Computed values

r²SCAN+rVV10 run on Tl4TiO4 [I41/a] finished: calculated bandgap energy = 2.5 eV
the study of doping limits (r²SCAN, against HSE06's band edges) run on Ga2GeS [I-42d] finished: n-type doping limit below the CBM = 0.29 eV, p-type doping limit relative to the valence band maximum = 0.21 eV
the study of adsorption in HSE06 (starting from r²SCAN's structures) run on wurtzite BeTe(11-20) surface, slab: large finished: energy of adsorption of CO from the Heyd–Scuseria–Ernzerhof (HSE06) functional = -0.68 eV
DD-RSH-CAM, as a correction to r²SCAN+rVV10 run on wurtzite-derived Mg2PN3(100) surface (remark: about 1.2 eV more on a face of like energy) finished: DD-RSH-CAM ionization energy (IE) of the lowest-energy facet = 4.83 eV, depth of the DD-RSH-CAM conduction band minimum below the vacuum level = -1.23 eV
r²SCAN run on Li2CaSiO4 [#121] finished: mass density = 2.97 g/cm³, cohesive energy (E_coh) = 5.57 eV per atom
HSE run on K2Na2Nd4Nb2O13 [#15] (remark: 4f levels left out) finished: calculated smallest direct gap = 5.49 eV
r²SCAN run on Ba3PbBi4O12 [P1] finished: shear modulus μ = 41 GPa, modulus of elasticity in tension = 107 GPa
r²SCAN run on La2N3H3 [P-1], interstitial He finished: He binding energy (one added atom) = -0.21 eV, volume occupied by a single inserted He atom = 2.4 Å³, total magnetic moment of the cell with one extra He atom relative to the pristine cell = 0.00 Bohr magnetons
r²SCAN run on YZnWO5 [#55] finished: volume per atom = 12 Å³ per atom
r²SCAN run on SrSnN2 [P4/nmm] finished: E_f = -0.4 eV per atom
r²SCAN+rVV10 run on Li2MgSnSe4(112) surface [#121] finished: surface energy γ = 0.7 J m-2
HSE run on InVI3 [#63] finished: calculated bandgap energy = 2.6 eV
r²SCAN run on WNiPt [Pmmn] finished: volume per atom = 14 Å³ per atom
r²SCAN run on KYPt2 [P4/mmm] finished: mass density = 9.08 g/cm³, cohesive energy (E_coh) = 4.81 eV per atom, D(E_F) = 0.18 per eV per atom
r²SCAN run on ThAsS [#129] finished: magnetic moment = 0.0 Bohr magnetons per atom
r²SCAN run on Zr5Cd4PbB8 [#187] finished: mass density = 7.58 g/cm³, cohesive energy (E_coh) = 5.43 eV per atom, D(E_F) = 0.263 per eV per atom
r²SCAN+rVV10 run on Ra2P2S6 [#12], treated as non-magnetic finished: mass density = 4.68 g/cm³, cohesive energy (E_coh) = 4.24 eV per atom
r²SCAN run on BaSrGe3 [#63] finished: bulk modulus B_0 = 38 GPa
r²SCAN run on ScNi3B2 [#191] finished: shear modulus μ = 113 GPa, modulus of elasticity in tension = 290 GPa
r²SCAN+U+rVV10 run on CuO2 [Pbca] finished: maximum local moment m_max = 0.64 Bohr magnetons, net magnetization = 0.00 T, energy advantage of parallel spin alignment over the best alternative arrangement = -36 meV per magnetic atom
r²SCAN run on orthorhombic ZnGeN2 [#33] finished: mass density = 6.07 g/cm³, formation energy ΔE_cp relative to the most competing phases = -229 meV per atom, cohesive energy (E_coh) = 4.07 eV per atom
HSE06+D3 run on Bi2O(SeO3)(SeO4) [P21/c] finished: magnetic moment = 0.0 Bohr magnetons per atom
r²SCAN run on LiPr4CuO8 [#65] finished: volume per atom = 14 Å³ per atom
PET-MAD corrected by r²SCAN, by classical dynamics run on La6Bi8O21 [C2/m], element: O, temperature: 1200, vacancies: 2 finished: log₁₀ D_tr of O (or upper bound) at 1200 K for a vacancy fraction of 2% on its sublattice (classical MD, DFT-corrected potential) = -5.32 cm²/s, base-10 logarithm of the partial ionic conductivity of oxygen at 1200 K with 2% of O sites unoccupied (value or upper bound) = 0.20 log₁₀ of S/cm, Arrhenius activation energy of oxygen diffusivity with 2% of oxygen sites unoccupied from MD simulations using a DFT-corrected machine-learning potential = 0.49 eV